DFT results

amorphous multicomponent oxide with In, Ga and Zn cations in a mole ratio of 4:2:3, O atom (bonded to 2 In and 2 Zn; 3.14 Å from the defect) at an O vacancy holding two H (charge 0; as two H on metals; the missing O was bonded to 3 In; nearest metals In at 1.9 Å, In at 2.2 Å, In at 2.3 Å, Zn at 2.9 Å and Zn at 3.2 Å) | HSE06 on r2SCAN geometries (remark: such values missed their lab check; a learned potential made the glass) | quadrupole coupling C_Q of ¹⁷O: 2.04 MHz
gas-phase DI channel e⁻ + AlCl2 → 2e⁻ + AlCl⁺ + Cl | CCSD(T)//ωB97X-D3(BJ) (remark: not checked against measurements) | thermochemical threshold energy at 0 K: 12.20 eV
N on Si's site in free-standing monolayer MoSi2N4 | dielectric-dependent range-separated hybrid r2SCAN (remark: an unsure charge correction; such values missed their lab check) | transition level above valence band (-1/-2): 2.59 eV | transition level below conduction band (-1/-2): 0.26 eV | transition level relative to the vacuum level (-1/-2): -3.44 eV
the gas-phase dissociation CF2=CFCH=CH2 → CH2CHCFCF + F, parent molecule: 1,1,2-trifluoro-1,3-butadiene | PBE0-D3(BJ)//ωB97X-D3(BJ) (remark: not checked against measurements) | bond dissociation energy at 0 K: 5.41 eV
Al-terminated θ-CuAl2(110) / one sheet of h-BN / Al-terminated θ-CuAl2(110) junction, stack given bottom to top, 1:4:1 coincidence cells, strain up to 2.2%, sequential in-plane rotations 28° then 28° of the close-packed rows relative to the layer below, sheet referenced to its zigzag rows | r2SCAN+rVV10 (remark: an idealized interface) | interlayer spacing (between the h-BN and the upper CuAl2): 3.10 Å | shortest B-Al distance (between the h-BN and the upper CuAl2): 3.41 Å | shortest B-Cu distance (between the h-BN and the upper CuAl2): 3.80 Å | shortest N-Al distance (between the h-BN and the upper CuAl2): 3.04 Å | shortest N-Cu distance (between the h-BN and the upper CuAl2): 3.55 Å
PtSi (space group Pnma), randomly distributed O interstitials, concentration of 6.0 per 100 host sites | r2SCAN on PBEsol geometries (remark: the perfect host distorts too; many defects may have changed form on relaxing) | density of states at the Fermi level: 0.22 states/(eV atom)
BBB_ads → B2_ads + B_ads step on the Ru/Si-terminated surface of CsCl-type RuSi(110) | rev-vdW-DF2 (remark: this method missed its lab check; the surface itself rearranges; the saddle has no imaginary mode on a rigid slab) | activation barrier from the adsorbed reactant: 1.24 eV
H-doped ZnO (P63mc, 6.25% of O sites substituted, 2.6×10²¹ cm⁻³), ordered neutral dopants, r2SCAN lattice parameters of the pristine host, site symmetry 3m, spin-orbit coupling neglected | HSE06 on r2SCAN geometries (remark: not checked against measurements) | computed band gap of the undoped host: 2.514 eV
w-Al0.67Sc0.33N:La with La at 8.33% of cation sites, (0001) film, biaxial strain ε = -1%, one Al28Sc16La4N48 quasirandom cell, no domain walls | LDA (remark: not checked against measurements) | piezoelectric constant e33: 2.43 C/m² | piezoelectric constant e31: -0.68 C/m² | piezoelectric constant e15: -0.55 C/m² | piezoelectric constant e31,f of a clamped film: -2.09 C/m²
amorphous multicomponent oxide with In, Ga and Zn cations in a mole ratio of 3:1:2, In atom (bonded to 6 O; 3.94 Å from the defect) at an O vacancy (charge +2; the missing O was bonded to 1 In and 2 Zn; nearest metals Zn at 2.2 Å, In at 2.6 Å, Zn at 2.9 Å, Zn at 3.2 Å and In at 3.2 Å) | r2SCAN (remark: such values missed their lab check, which had only other elements; a learned potential made the glass) | quadrupole coupling C_Q of ¹¹⁵In: 115 MHz | field-gradient asymmetry η: 0.39
alpha-quartz SiO2, As substituting for Si neighboring a F interstitial, charge +1, spin 1/2, about C1 symmetry, nucleus: O with 1 As at 1.68 Å and 1 Si at 1.68 Å, 2.38 Å from the atom with the most spin | r2SCAN on HSE06 geometries (remark: in a test radical the isotropic part was over 25% off the all-electron value) | isotropic ¹⁷O hyperfine coupling a: -4.12 MHz | axial ¹⁷O hyperfine coupling b (A∥ = a + 2b): -8.86 MHz
A-type La2O3, H interstitial, total magnetic moment 1 μB for q = 0 and 0 μB for q = -1, metastable configuration at q = 0 | HSE06 + one-dimensional multiphonon theory (remark: one charge is never the lowest (negative U); the host also self-traps holes; from an extrapolated curve; other routes probably dominate; near or past the s-wave limit, so it only shows fast capture; such values missed their lab check badly, and real capture can be far faster) | direct multiphonon capture cross-section at 300 K (hole capture at charge -1): 4.8e-15 cm² | direct multiphonon capture cross-section at 150 K (hole capture at charge -1): 4.6e-15 cm² | direct multiphonon capture cross-section at 450 K (hole capture at charge -1): 5.2e-15 cm² | direct multiphonon capture coefficient at 300 K (hole capture at charge -1): 3.7e-08 cm³/s | activation energy of the capture cross-section near 300 K (hole capture at charge -1): 0.01 eV
GaN (space group P63mc), 1/3[-12-10](10-10) slip, glide between the more closely spaced pair of atomic layers, 0.92 Å apart | PBEsol on r2SCAN geometries (remark: not checked against measurements) | unstable stacking fault energy (relaxed only along the normal): 2998 mJ/m²
CH3C(N)CH2O* → CH3C(N)CHO* + H* on Cu(111) | harmonic transition-state theory on optB88-vdW//rev-vdW-DF2 (remark: the same calculation in rev-vdW-DF2 missed its lab check on barriers) | log10 of the forward rate constant in s⁻¹ (200 °C): 3.7 | log10 of the forward rate constant in s⁻¹ (300 °C): 5.2 | log10 of the forward rate constant in s⁻¹ (400 °C): 6.4 | log10 of the backward rate constant in s⁻¹ (300 °C, per site at unit coverages): 6.0
the reaction TiBr4* → TiBr3* + Br* on Si-terminated C54-TiSi2(111) precovered with 10.3 Cl per nm², 1.36 nm² cell | harmonic transition-state theory on RPBE//rev-vdW-DF2 (remark: the surface itself rearranges; the layer rearranges into a lower form than its reference; it may split as it lands; the layer has a lower arrangement that the search missed; the saddle has no imaginary mode on a rigid slab; counts from the reactant's rearranged layer; the top may be too high, as its layer is in a higher form than the reactant's; may include a further rebuilding of the surface; may be too fast, as any rise to the separated fragments isn't counted; the reactant is unbound in this method, so this means little) | log10 of the forward rate constant in s⁻¹ (200 °C): -8.0 | log10 of the forward rate constant in s⁻¹ (300 °C): -4.5 | log10 of the forward rate constant in s⁻¹ (400 °C): -2.1
transition state of the gas-phase ligand exchange Ru(EtCp)2 + Al(CH3)3 → Ru(EtCp)(CH3) + Al(EtCp)(CH3)2, singlet channel, step 2 out of 2 | ωB97X-D3(BJ) | Al-C distance (bond that the reaction forms): 2.31 Å | Al-C Mayer bond order (bond that the reaction forms): 0.90